DFT results

| Compound | Space group | Case | Theory | Remark | Result |
|---|---|---|---|---|---|
| V$_{2}$Ru | I4/mmm | - | DFT (LDA) | - | elastic constant C13 169.0 GPa; elastic constant C33 468.4 GPa; elastic constant C44 108.3 GPa; Poisson's ratio (Hill average) 0.310; longitudinal speed of sound in a polycrystal 6.932 km/s; transverse speed of sound in a polycrystal 3.639 km/s |
| LaInCN$_{2}$O$_{2}$ | P3m1 | - | vdW-DF3-opt1 | without LO-TO splitting | highest zone-center phonon 2052 cm⁻¹ |
| ordered Sn$_{0.5}$Ge$_{0.5}$O$_{2}$ | Pmmm | under uniaxial strain of +3% in the [100] direction | rigid-ion Morse (force field) | without LO-TO splitting | highest zone-center phonon 938 cm⁻¹ |
| Sc4Sb2AsTe | Cmmm | on the lattice of Sc4Bi2AsTe | SG4 | - | density of states within about 0.2 eV of the Fermi level 0.358 states/eV per atom |
| TaZr$_{2}$W$_{3}$C$_{3}$ | P3m1 | - | DFT-PBEsol | - | phonon-limited resistivity at 300 K 35.1 μΩ cm |
| Sr2Pt2Si5Ge | Amm2 | - | DFT-PBEsol | - | formation energy -0.72 eV per atom |
| CaCu2GeS4 | I222 | - | DFT-r2SCAN | - | hole mass (harmonic mean over directions) 0.895 m_e |
| V$_{2}$MoCr | F$\bar{4}$3m | under biaxial strain of +1.5% in the (001) plane | MS1 | - | density of states within about 0.2 eV of the Fermi level 0.917 states/eV per atom; mean Fermi velocity 4.695 10⁵ m/s; energy relative to the unstrained cell 7.709 meV/atom; mean in-plane stress, positive in tension 5.963 GPa |